HSE06 gives the P_Ge–Hf_Ge complex in hexagonal germanium dioxide (charge 0, spin 1/2, about C1 symmetry) (remark: this charge is never the stable one) a N↑ − N↓ summed over all Ge atoms of 0.56 electrons, a N↑ − N↓ summed over all Hf atoms of 0.01 electrons, a N↑ − N↓ summed over all O atoms of 0.44 electrons and a N↑ − N↓ summed over all P atoms of 0.00 electrons.